Calculated properties

Task: estimate the PBEsol (partly with r2SCAN force constants) + T-matrix and Boltzmann transport result for a Be-on-Si substitution in β-trisilicon tetranitride [No. 176] (defect charge -2, conc. 1E20 cm-3, w/o free-carrier scattering, directional avg.) (remark: the same calculation in r2SCAN missed its lab check on dopants that give free carriers; the defect's scattering is probably a little low; the change in the bonds probably reaches beyond the atoms calculated; this method makes the pure crystal's conductivity far too high).
Answer: added thermal resistivity at 300 K 1.5 m K/kW